Calculated properties

Q: What does DFT (r2SCAN) give for a Ga atom (bonded to 4 O; 3.11 Å from the defect) at interstitial H (charge -1; as H on metal; nearest metals In at 1.8 Å, In at 1.9 Å, Ga at 3.1 Å, Ga at 3.2 Å and Zn at 3.4 Å) in amorphous InGaZnO4 (a-InGaZnO4) (remark: such values missed their lab check; a learned potential made the glass; usually not the lowest form at this charge; includes a lasting rearrangement of the glass)?
A: The NQCC C_Q for Ga-71 is -13.4 MHz and the electric field gradient asymmetry parameter is 0.41.

Q: What does r²SCAN+rVV10 give for the etch step (*Si)SiCl3 → *SiCl + SiCl2(g) (SiCl2 leaving; once the site has reacted with 2 HCl) on silicon (100)-(2×1) with a single hydrogen on each dimer atom (1.18 nm² supercell) (remark: this method missed its lab check on desorption)?
A: The overall reaction energy to the desorbed products is 1.93 eV and the energy change on desorption of the gaseous product is 0.39 eV.